Computed values

Ta₂Si (space group I4/mcm, #140), freestanding [100]-oriented nanowire, 0.45 nm in diameter,, 6 atoms per unit cell, composition Ta₄Si₂, T = 300 K, transport along the wire axis | RPBE on rescaled r2SCAN geometries (remark: not checked against measurements) | ballistic electrical conductance for a chemical potential shift of -0.2 eV 2.00 G₀ | ballistic electrical conductance for a chemical potential shift of -0.1 eV 2.02 G₀ | ballistic electrical conductance for a chemical potential shift of +0.1 eV 2.11 G₀ | ballistic electrical conductance for a chemical potential shift of +0.2 eV 3.34 G₀